BiTeF (space group P3m1), uniaxial ε_[11-20] = +1.6%, ε⊥ = 0 by r2SCAN+D3(BJ)-ATM+SOC -> E_strained − E_unstrained 1.820 meV/atom, σ (uniaxial, tension positive) 1.425 GPa
GeSi3 (space group P2/m), under biaxial strain of -0.5% in the (010) plane by PET-OMat-S (machine-learned potential) -> E_strained − E_unstrained 0.594 meV/atom, mean biaxial stress (tension positive) -0.900 GPa
Mg2GaBiO6 (space group R3), -4.5% biaxial (10-10) strain at constant perpendicular cell length by SevenNet-l3i5 (machine-learned potential) -> E_strained − E_unstrained 53.98 meV/atom, mean biaxial stress (tension positive) -18.66 GPa
SrMgAl4 (space group P6/mmm), uniaxial strain ε = +1% along [11-20] by DFT-PBEsol (remark: doubtful: the k-mesh, or the interpolation on it, may be too coarse) -> E_strained − E_unstrained 0.315 meV/atom, σ (uniaxial, tension positive) 0.476 GPa
InAl4Sb5 (space group Imm2), under biaxial strain of -1.5% in the (001) plane by PET-OMAD-S (machine-learned potential) -> E_strained − E_unstrained 3.112 meV/atom, mean biaxial stress (tension positive) -1.096 GPa
Mg2ZnO3 (space group Cc), +2.4% biaxial strain in the (001) plane, other dimensions held by rigid-ion Morse (force field) -> E_strained − E_unstrained 12.23 meV/atom, mean biaxial stress (tension positive) 6.474 GPa
AgCuCdSiSe4 (space group I-4), uniaxial strain ε = +3.6% along [110] by SevenNet-0 (machine-learned potential) -> E_strained − E_unstrained 4.016 meV/atom, σ (uniaxial, tension positive) 1.459 GPa
Cs2MoOF5 (space group I4mm), under biaxial strain of -1.2% in the (001) plane by PET-OMat-S+D3(BJ) (machine-learned potential) -> E_strained − E_unstrained 0.388 meV/atom, mean biaxial stress (tension positive) -0.241 GPa
Cd2Zn3S2Se3 (space group Imm2), uniaxial strain ε = -1.5% along [010] by DFT-r2SCAN -> E_strained − E_unstrained 1.149 meV/atom, σ (uniaxial, tension positive) -1.043 GPa
AlSnTe3 (space group P-31m), +2% biaxial (0001) strain at constant perpendicular cell length by DFT (LDA) -> E_strained − E_unstrained 8.035 meV/atom, mean biaxial stress (tension positive) 2.110 GPa
indium monoxide (InO) (space group I4/mmm), under biaxial strain of +2% in the (001) plane by MS2 -> E_strained − E_unstrained 7.552 meV/atom, mean biaxial stress (tension positive) 3.524 GPa
Sn2GeSi5 (space group P3m1), under biaxial strain of -1.6% in the (0001) plane by DFT-HSE06 -> E_strained − E_unstrained 7.099 meV/atom, mean biaxial stress (tension positive) -3.058 GPa
BeAg2TiS4 (space group I-42m), -3% uniaxial strain along [100] by DFT-r2SCAN -> E_strained − E_unstrained 2.098 meV/atom, σ (uniaxial, tension positive) -1.064 GPa
Y2In2Se5S (space group Cm), uniaxial ε_[001] = -4.5%, ε⊥ = 0 by rVV10 -> E_strained − E_unstrained 14.05 meV/atom, σ (uniaxial, tension positive) -3.541 GPa
Cu2O (space group Pn-3m), +3% biaxial strain in the (110) plane, other dimensions held by DFT-PBEsol -> E_strained − E_unstrained 17.52 meV/atom, mean biaxial stress (tension positive) 6.999 GPa
GaAlAsSb (space group Pmc21), +1% biaxial (100) strain at constant perpendicular cell length by PET-MAD-S 1.6+D3(BJ) (machine-learned potential) -> E_strained − E_unstrained 2.374 meV/atom, mean biaxial stress (tension positive) 1.448 GPa
Ga3Al2N4P (space group Cm), under biaxial strain of -1% in the (010) plane by PET-OMat-S (machine-learned potential) -> E_strained − E_unstrained 2.239 meV/atom, mean biaxial stress (tension positive) -2.959 GPa
MgHg4S4Se (space group R3m), -0.8% biaxial strain in the (0001) plane by r2SCAN+D3(BJ) -> E_strained − E_unstrained 0.933 meV/atom, mean biaxial stress (tension positive) -0.726 GPa
TlInSeCl6 (space group I-4), -2.4% uniaxial strain along [001], other dimensions held by MACE-MPA-0 (machine-learned potential) -> E_strained − E_unstrained 0.782 meV/atom, σ (uniaxial, tension positive) -0.367 GPa
In3BN3P (space group P3m1), under biaxial strain of -1% in the (11-20) plane by DFT-r2SCAN -> E_strained − E_unstrained 2.593 meV/atom, mean biaxial stress (tension positive) -2.857 GPa
SnSi3 (space group P-4m2), uniaxial strain ε = +3% along [100] by DFT-r2SCAN -> E_strained − E_unstrained 8.519 meV/atom, σ (uniaxial, tension positive) 3.814 GPa
Cu2GaAlSe4 (space group I-4), +5.4% shear strain between [110] and [001] by PET-OMAD-S (machine-learned potential) -> E_strained − E_unstrained 7.452 meV/atom, shearing stress (τ) 2.083 GPa
rock-salt aluminum nitride, under biaxial strain of -3% in the (110) plane by DFT-PBEsol -> E_strained − E_unstrained 34.16 meV/atom, mean biaxial stress (tension positive) -23.00 GPa
MnNi3Ga2 (space group P-3m1), +0.75% biaxial strain in the (0001) plane by HSEsol (remark: doubtful) -> E_strained − E_unstrained 1.314 meV/atom, mean biaxial stress (tension positive) 2.554 GPa
3R-copper aluminum oxide, uniaxial strain ε = -2% along [0001] by MS-PBEl -> E_strained − E_unstrained 7.235 meV/atom, σ (uniaxial, tension positive) -10.68 GPa
Mg4Cd2TeSe5 (space group P1), +2% uniaxial strain along [001] by DFT-PBEsol -> E_strained − E_unstrained 1.454 meV/atom, σ (uniaxial, tension positive) 0.853 GPa
MnFe2Si (space group Fm-3m), -1.6% biaxial strain in the (110) plane by DFT-HSE06 (remark: doubtful) -> E_strained − E_unstrained -79.26 meV/atom, mean biaxial stress (tension positive) -4.522 GPa
Hg6ZnS2Se5 (space group R3m), +1.12% [0001]/[1-100] shear strain by DFT-r2SCAN -> E_strained − E_unstrained 0.140 meV/atom, shearing stress (τ) 0.146 GPa
half-Heusler TaIrGe, +2.4% biaxial (110) strain at constant perpendicular cell length by SevenNet-l3i5 (machine-learned potential) -> E_strained − E_unstrained 25.00 meV/atom, mean biaxial stress (tension positive) 8.802 GPa
Ag2HgGeSe2Te2 (space group Fmm2), uniaxial strain ε = +1.5% along [100] by DFT-r2SCAN -> E_strained − E_unstrained 0.614 meV/atom, σ (uniaxial, tension positive) 0.437 GPa
zincite (zinc oxide), under biaxial strain of -2.25% in the (10-10) plane by PET-MAD-S 1.6 (machine-learned potential) -> E_strained − E_unstrained 6.522 meV/atom, mean biaxial stress (tension positive) -3.936 GPa
ZrTiPt2Si2 (space group P-4m2), under biaxial strain of -3% in the (001) plane by DFT-r2SCAN -> E_strained − E_unstrained 24.35 meV/atom, mean biaxial stress (tension positive) -7.278 GPa